Computed values

Cr₂Ir in No. 227, +1% biaxial strain in (001), no Poisson relaxation | optB86b-vdW | DOS within ~0.2 eV of E_F: 0.799 states/eV per atom
La₂Pt₅Si₂ in No. 123 | PBEsol+SOC (remark: doubtful) | DOS within ~0.2 eV of E_F: 0.484 states/eV per atom
4H-Ge, sheared by +4.5% between the [0001] and [11-20] axes | DFT-r2SCAN (remark: doubtful: the gap is so narrow that the bands may be crossed or inverted) | calculated energy band gap: 0.1 eV
corundum-type In₂S₃, sheared by +5.4% between the [11-20] and [1-100] axes | DFT-r2SCAN | hole eff. mass (directional harmonic avg.): 0.665 m_e | ΔE vs. the undeformed cell: 5.812 meV atom⁻¹ | τ: 1.532 GPa
Ti2Al2C3 in C2/m | DFT-r2SCAN | DOS within ~0.2 eV of E_F: 0.344 states/eV per atom
La₄RhAg₃ in No. 25, under biaxial strain of -1.5% in the (100) plane | r²SCAN+D3(BJ) | cell volume per atom: 27 Å^3/atom
V₂C in No. 164, lattice parameters set to Ta₂C values | DFT-r2SCAN | DOS within ~0.2 eV of E_F: 0.901 states/eV per atom | mean magnitude of the group velocity on the Fermi surface: 1.645 10⁵ m/s | c11: -1.90 GPa | c12: -232.1 GPa | c13: -187.8 GPa | c33: -52.41 GPa
V₂Rh₃Pt in No. 65, sheared by +1.5% between the [010] and [001] axes | DFT-r2SCAN | DOS within ~0.2 eV of E_F: 0.923 states/eV per atom | ΔE vs. the undeformed cell: 1.276 meV atom⁻¹ | τ: 1.987 GPa
CoMnF6 in R-3 | DFT-r2SCAN | ΔE_f: -2.5 eV per atom
HfMoW₂O₁₀ in No. 8 | DFT-r2SCAN | volumetric mass density: 6.953 g/cc | mean nearest-neighbor separation: 1.891 Å | cell parameter a: 7.756 Å | b-axis lattice constant: 7.666 Å | c-axis length: 6.693 Å | β (conventional cell): 105.7 degrees
C₂₂H₃₂Se₄ in No. 2 | r²SCAN+D3(BJ)-ATM (remark: without LO-TO splitting) | highest-frequency Γ mode without LO–TO splitting: 3116 cm^-1
Ba₂CaB₆O₁₂ in No. 148 | r²SCANh | calculated smallest direct gap: 6.767 eV | median optical transition energy: 13.06 eV